Calculated properties

DFT-PBEsol predicts that a Fe atom occupying a C lattice site in 4H-SiC (4H polytype, quasi-cubic (k) C site, neutral, Fe relaxed off the site, like an interstitial beside a vacancy) (remark: from a small supercell, whose images affect the defect strongly) has an on-site spring constant k_min of iron in the most compliant direction of 12.1 eV/Å², a middle eigenvalue of the on-site force-constant matrix of Fe of 26.7 eV/Å² and an on-site force constant of Fe along the stiffest direction of 26.9 eV/Å². DFT-r2SCAN predicts that Fe on Ga's site in ZnInGaO4 [R3m] (ordered model, charge +1, 4 unpaired electrons) has an on-site spring constant k_min of iron in the most compliant direction of 21.9 eV/Å², a middle eigenvalue of the on-site force-constant matrix of Fe of 21.9 eV/Å² and an on-site force constant of Fe along the stiffest direction of 25.4 eV/Å². DFT-PBEsol gives interstitial Fe in AlN (neutral, 2 unpaired electrons) an on-site spring constant k_min of iron in the most compliant direction of 11.0 eV/Å², a middle eigenvalue of the on-site force-constant matrix of Fe of 21.7 eV/Å² and an on-site force constant of Fe along the stiffest direction of 21.7 eV/Å².